First-principles data

a shorted capacitor of polar (Pca21) Hf0.5Zr0.5O2 (001) between Mo(110) electrodes (8 cation planes thick, ordered alloy, bcc Mo strained to fit the film, abrupt single-domain model, polarization counted from cubic fluorite, with 1/2 O removed and 1/2 F added for each outermost cation at its top interface, polarized toward the top interface) was studied in LDA on r2SCAN+rVV10 geometries (remark: the same calculation in HSE06 missed its lab check), where its electron injection barrier at the electrode from which the polarization points away equals 1.36 eV, its Schottky barrier for electrons ΦBn (P toward the contact) equals 1.21 eV, its hole Schottky barrier height with polarization pointing away from the interface equals 2.63 eV and its Φp (P pointing toward the interface) equals 2.78 eV.
a parallel-plate capacitor of wurtzite-type Al0.67Sc0.33N(0001) with both Pt(111) plates grounded (8 cation planes thick, ordered alloy with zigzag chains of the rarer cation, fcc Pt strained to fit the film, single domain, with 1 N added for each outermost cation at its top interface, polarized away from the top interface) was studied in PBEsol with a finer k-mesh on r2SCAN+rVV10 geometries (remark: the same calculation in HSE06 missed its lab check; an interface reacted), where its electron injection barrier at the electrode from which the polarization points away equals 1.87 eV, its Schottky barrier for electrons ΦBn (P toward the contact) equals 1.79 eV, its hole Schottky barrier height with polarization pointing away from the interface equals 0.91 eV and its Φp (P pointing toward the interface) equals 1.00 eV.
Within PBEsol on r2SCAN+rVV10 geometries, a (001)-oriented SrRuO3/P4mm-PbZr0.5Ti0.5O3/SrRuO3 heterostructure with RuO2-terminated electrodes under short-circuit boundary conditions (17 cation planes thick, ending in PbO, ordered alloy, cubic perovskite SrRuO3 strained to fit the film, abrupt single-domain model) (remark: the same calculation in HSE06 missed its lab check; sensitive to spin) is found to have an electron injection barrier at the electrode from which the polarization points away of 1.54 eV, a Schottky barrier for electrons ΦBn (P toward the contact) of 0.49 eV, a hole Schottky barrier height with polarization pointing away from the interface of 0.87 eV and a Φp (P pointing toward the interface) of 1.92 eV.
a shorted capacitor of polar (Pca21) Hf0.5Zr0.5O2 (001) between Ta(001) electrodes (8 cation planes thick, ordered alloy, bcc Ta strained to fit the film, abrupt single-domain model, polarization counted from cubic fluorite) was studied in PBEsol with a finer k-mesh on r2SCAN+rVV10 geometries (remark: the same calculation in HSE06 missed its lab check), where its electron injection barrier at the electrode from which the polarization points away equals 1.14 eV, its Schottky barrier for electrons ΦBn (P toward the contact) equals 0.85 eV, its hole Schottky barrier height with polarization pointing away from the interface equals 2.89 eV and its Φp (P pointing toward the interface) equals 3.18 eV.
Within PBEsol with a finer k-mesh on r2SCAN+rVV10 geometries, a shorted capacitor of wurtzite GaN (0001) between O-ended IrO2(101) electrodes (8 cation planes thick, rutile IrO2 strained to fit the film, single domain) (remark: the same calculation in HSE06 missed its lab check; the electrode is strained by up to 5.6%; an interface reacted; in GaN, electron barriers came out too high and hole barriers too low) is found to have an electron injection barrier at the electrode from which the polarization points away of 0.50 eV, a Schottky barrier for electrons ΦBn (P toward the contact) of 1.10 eV, a hole Schottky barrier height with polarization pointing away from the interface of 1.41 eV and a Φp (P pointing toward the interface) of 0.81 eV.
Within PBEsol with a finer k-mesh on r2SCAN+rVV10 geometries, a wurtzite Al0.75Y0.25N(0001) film sandwiched between Si-terminated NiSi2(111) electrodes under short-circuit conditions (8 cation planes thick, ordered alloy with zigzag chains of the rarer cation, fluorite-type NiSi2 strained to fit the film, abrupt single-domain model) (remark: the same calculation in HSE06 missed its lab check) is found to have an electron injection barrier at the electrode from which the polarization points away of 1.15 eV, a Schottky barrier for electrons ΦBn (P toward the contact) of 0.85 eV, a hole Schottky barrier height with polarization pointing away from the interface of 1.56 eV and a Φp (P pointing toward the interface) of 1.86 eV.
Within PBEsol with a finer k-mesh on r2SCAN+rVV10 geometries, a shorted capacitor of polar (Pca21) ZrO2 (001) between Ta-ended TaN(111) electrodes (8 cation planes thick, rock-salt TaN strained to fit the film, abrupt single-domain model, polarization counted from cubic fluorite) (remark: the same calculation in HSE06 missed its lab check; an electrode reconstructed) is found to have an electron injection barrier at the electrode from which the polarization points away of 0.73 eV, a Schottky barrier for electrons ΦBn (P toward the contact) of 1.25 eV, a hole Schottky barrier height with polarization pointing away from the interface of 3.13 eV and a Φp (P pointing toward the interface) of 2.61 eV.
Within RPBE on r2SCAN+rVV10 geometries, a shorted GaN thin-film capacitor (wurtzite structure, (0001) orientation) with ZrB2(0001) electrodes terminated by boron (8-cation-layer film, ZrB2 electrodes (AlB2 structure) strained to the film's lattice, monodomain, sharp interfaces) (remark: the same calculation in HSE06 missed its lab check; sensitive to the k-mesh; a band edge is near the Fermi level in r2SCAN+rVV10, so carriers may spill into the film; in GaN, electron barriers came out too high and hole barriers too low) is found to have an electron injection barrier at the electrode from which the polarization points away of -0.01 eV, a Schottky barrier for electrons ΦBn (P toward the contact) of 1.24 eV, a hole Schottky barrier height with polarization pointing away from the interface of 2.00 eV and a Φp (P pointing toward the interface) of 0.74 eV.
a T-phase (P4mm) PbTiO3 (001) layer between two grounded Ag (001) contacts (17 cation planes thick, ending in PbO, fcc Ag strained to fit the film, abrupt single-domain model) was studied in PBEsol with a finer k-mesh on r2SCAN+rVV10 geometries (remark: the same calculation in HSE06 missed its lab check; the electrode is strained by up to 5.0%; sensitive to the k-mesh; a band edge is near the Fermi level in r2SCAN+rVV10, so carriers may spill into the film), where its electron injection barrier at the electrode from which the polarization points away equals 1.48 eV, its Schottky barrier for electrons ΦBn (P toward the contact) equals 0.08 eV, its hole Schottky barrier height with polarization pointing away from the interface equals 0.14 eV and its Φp (P pointing toward the interface) equals 1.54 eV.
a ferroelectric Pca2_1 Hf0.5Zr0.5O2(001) film sandwiched between V-terminated VN(111) electrodes under short-circuit conditions (8 cation layers, ordered alloy, rock-salt VN strained to match the film, abrupt interfaces, single domain, polarization referenced to cubic fluorite) was studied in HSE06 band edges on the r2SCAN+rVV10 line-up (remark: this method missed its lab check), where its electron injection barrier at the electrode from which the polarization points away equals 1.68 eV, its Schottky barrier for electrons ΦBn (P toward the contact) equals 2.00 eV, its hole Schottky barrier height with polarization pointing away from the interface equals 4.09 eV and its Φp (P pointing toward the interface) equals 3.78 eV.
a shorted capacitor of polar (Pca21) HfO2 (111) between N-ended WN(0001) electrodes (6 cation planes thick, NiAs-type WN strained to fit the film, abrupt single-domain model, polarization counted from cubic fluorite) was studied in HSE06 band edges on the r2SCAN+rVV10 line-up (remark: this method missed its lab check; the electrode is strained by up to 5.0%; an electrode reconstructed), where its electron injection barrier at the electrode from which the polarization points away equals 2.50 eV, its Schottky barrier for electrons ΦBn (P toward the contact) equals 3.36 eV, its hole Schottky barrier height with polarization pointing away from the interface equals 3.61 eV and its Φp (P pointing toward the interface) equals 2.75 eV.
a wurtzite Al0.75Y0.25N(0001) film sandwiched between Nb-terminated NbN(111) electrodes under short-circuit conditions (single-domain film of 8 cation layers, zigzag-chain ordering of the minority cation, abrupt interfaces, rocksalt NbN coherently strained to the film) was studied in LDA on r2SCAN+rVV10 geometries (remark: the same calculation in HSE06 missed its lab check; the electrode is strained by up to 7.4%; an electrode reconstructed), where its electron injection barrier at the electrode from which the polarization points away equals 0.70 eV, its Schottky barrier for electrons ΦBn (P toward the contact) equals 0.97 eV, its hole Schottky barrier height with polarization pointing away from the interface equals 2.08 eV and its Φp (P pointing toward the interface) equals 1.81 eV.
the short-circuited V(110)/Pca2_1-ZrO2(001)/V(110) heterostructure (film thickness 8 cation planes, BCC V electrodes strained to the film, sharp interfaces, single domain, cubic fluorite reference for P) was studied in PBEsol on r2SCAN+rVV10 geometries (remark: the same calculation in HSE06 missed its lab check; a band edge is near the Fermi level in r2SCAN+rVV10, so carriers may spill into the film), where its electron injection barrier at the electrode from which the polarization points away equals 0.72 eV, its Schottky barrier for electrons ΦBn (P toward the contact) equals 0.23 eV, its hole Schottky barrier height with polarization pointing away from the interface equals 3.13 eV and its Φp (P pointing toward the interface) equals 3.62 eV.
Within PBEsol with a finer k-mesh on r2SCAN+rVV10 geometries, a shorted capacitor of polar (Pca21) ZrO2 (111) between Ru(0001) electrodes (6 cation planes thick, hcp Ru strained to fit the film, abrupt single-domain model, polarization counted from cubic fluorite) (remark: the same calculation in HSE06 missed its lab check) is found to have an electron injection barrier at the electrode from which the polarization points away of 1.38 eV, a Schottky barrier for electrons ΦBn (P toward the contact) of 1.57 eV, a hole Schottky barrier height with polarization pointing away from the interface of 2.43 eV and a Φp (P pointing toward the interface) of 2.24 eV.
Within HSE06 band edges on the r2SCAN+rVV10 line-up, a ferroelectric Pca2_1 Hf0.5Zr0.5O2(001) film sandwiched between Ti-terminated TiN(111) electrodes under short-circuit conditions (10 cation layers, ordered alloy, rock-salt TiN strained to match the film, abrupt interfaces, single domain, polarization referenced to cubic fluorite) (remark: this method missed its lab check; the film became distorted at an interface) is found to have an electron injection barrier at the electrode from which the polarization points away of 1.27 eV, a Schottky barrier for electrons ΦBn (P toward the contact) of 0.91 eV, a hole Schottky barrier height with polarization pointing away from the interface of 4.48 eV and a Φp (P pointing toward the interface) of 4.84 eV.
the short-circuited W(110)/Pca2_1-Hf0.5Zr0.5O2(001)/W(110) heterostructure (8 cation planes thick, ordered alloy, bcc W strained to fit the film, abrupt single-domain model, polarization counted from cubic fluorite, with 1/2 O added and 1/2 H added for each outermost cation at its top interface, polarized toward the top interface) was studied in TASK on r2SCAN+rVV10 geometries (remark: the same calculation in HSE06 missed its lab check), where its electron injection barrier at the electrode from which the polarization points away equals 1.87 eV, its Schottky barrier for electrons ΦBn (P toward the contact) equals 1.96 eV, its hole Schottky barrier height with polarization pointing away from the interface equals 3.48 eV and its Φp (P pointing toward the interface) equals 3.38 eV.
a parallel-plate capacitor of wurtzite-type Al0.67Sc0.33N(0001) with both Nb(110) plates grounded (8 cation layers thick, ordered alloy with zigzag minority-cation chains, bcc Nb strained to match the film, abrupt interfaces, single domain) was studied in PBEsol on r2SCAN+rVV10 geometries (remark: the same calculation in HSE06 missed its lab check; the electrode is strained by up to 5.1%), where its electron injection barrier at the electrode from which the polarization points away equals 0.58 eV, its Schottky barrier for electrons ΦBn (P toward the contact) equals 0.66 eV, its hole Schottky barrier height with polarization pointing away from the interface equals 2.24 eV and its Φp (P pointing toward the interface) equals 2.15 eV.
Within PBEsol with a finer k-mesh on r2SCAN+rVV10 geometries, a shorted capacitor of polar (Pca21) ZrO2 (001) between V-ended VN(111) electrodes (8 cation planes thick, rock-salt VN strained to fit the film, abrupt single-domain model, polarization counted from cubic fluorite) (remark: the same calculation in HSE06 missed its lab check; the electrode is strained by up to 5.0%) is found to have an electron injection barrier at the electrode from which the polarization points away of 0.98 eV, a Schottky barrier for electrons ΦBn (P toward the contact) of 1.18 eV, a hole Schottky barrier height with polarization pointing away from the interface of 2.88 eV and a Φp (P pointing toward the interface) of 2.68 eV.
a (001)-oriented SrRuO3/P4mm-BaTiO3/SrRuO3 heterostructure with RuO2-terminated electrodes under short-circuit boundary conditions (17 cation planes thick, ending in BaO, cubic perovskite SrRuO3 strained to fit the film, abrupt single-domain model, with Pb in place of all the outermost cations at its top interface, polarized toward the top interface) was studied in r2SCAN+rVV10 (remark: the same calculation in HSE06 missed its lab check; sensitive to spin), where its electron injection barrier at the electrode from which the polarization points away equals 1.09 eV, its Schottky barrier for electrons ΦBn (P toward the contact) equals 0.36 eV, its hole Schottky barrier height with polarization pointing away from the interface equals 1.12 eV and its Φp (P pointing toward the interface) equals 1.85 eV.
wurtzite GaN(0001) sandwiched between short-circuited Ti(0001) electrodes (8 cation planes thick, hcp Ti strained to fit the film, single domain) was studied in LDA on r2SCAN+rVV10 geometries (remark: the same calculation in HSE06 missed its lab check; an electrode reconstructed; an interface reacted; carriers spilled into the film in r2SCAN+rVV10, so barriers and fields reflect a pinned band edge, not the interface; in GaN, electron barriers came out too high and hole barriers too low), where its electron injection barrier at the electrode from which the polarization points away equals -0.12 eV, its Schottky barrier for electrons ΦBn (P toward the contact) equals 1.05 eV, its hole Schottky barrier height with polarization pointing away from the interface equals 2.06 eV and its Φp (P pointing toward the interface) equals 0.89 eV.
Within PBEsol on r2SCAN+rVV10 geometries, a T-phase (P4mm) PbTiO3 (001) layer between two grounded Ir (001) contacts (17 cation planes thick, ending in TiO2, fcc Ir strained to fit the film, abrupt single-domain model) (remark: the same calculation in HSE06 missed its lab check; carriers spilled into the film in r2SCAN+rVV10, so barriers and fields reflect a pinned band edge, not the interface) is found to have an electron injection barrier at the electrode from which the polarization points away of 0.35 eV, a Schottky barrier for electrons ΦBn (P toward the contact) of -0.37 eV, a hole Schottky barrier height with polarization pointing away from the interface of 1.29 eV and a Φp (P pointing toward the interface) of 2.02 eV.
Within LDA on r2SCAN+rVV10 geometries, the short-circuited Co(0001)/Pca2_1-Hf0.5Zr0.5O2(111)/Co(0001) heterostructure (single-domain ordered-alloy slab with 6 cation planes, hexagonal close-packed cobalt strained to match it, abrupt contacts, P = 0 for cubic fluorite) (remark: the same calculation in HSE06 missed its lab check) is found to have an electron injection barrier at the electrode from which the polarization points away of 1.36 eV, a Schottky barrier for electrons ΦBn (P toward the contact) of 1.34 eV, a hole Schottky barrier height with polarization pointing away from the interface of 2.61 eV and a Φp (P pointing toward the interface) of 2.63 eV.
a shorted capacitor of polar (Pca21) Hf0.5Zr0.5O2 (001) between CoSi2(110) electrodes (8 cation planes thick, ordered alloy, fluorite-type CoSi2 strained to fit the film, abrupt single-domain model, polarization counted from cubic fluorite) was studied in LDA on r2SCAN+rVV10 geometries (remark: the same calculation in HSE06 missed its lab check), where its electron injection barrier at the electrode from which the polarization points away equals 1.32 eV, its Schottky barrier for electrons ΦBn (P toward the contact) equals 1.42 eV, its hole Schottky barrier height with polarization pointing away from the interface equals 2.71 eV and its Φp (P pointing toward the interface) equals 2.61 eV.
Within PBEsol with a finer k-mesh on r2SCAN+rVV10 geometries, a shorted capacitor of tetragonal (P4mm) PbTiO3 (001) between Ru-ended RuAl(001) electrodes (17 cation planes thick, ending in PbO, CsCl-type RuAl strained to fit the film, abrupt single-domain model) (remark: the same calculation in HSE06 missed its lab check; the electrode is strained by up to 8.0%) is found to have an electron injection barrier at the electrode from which the polarization points away of 0.31 eV, a Schottky barrier for electrons ΦBn (P toward the contact) of 0.46 eV, a hole Schottky barrier height with polarization pointing away from the interface of 1.40 eV and a Φp (P pointing toward the interface) of 1.25 eV.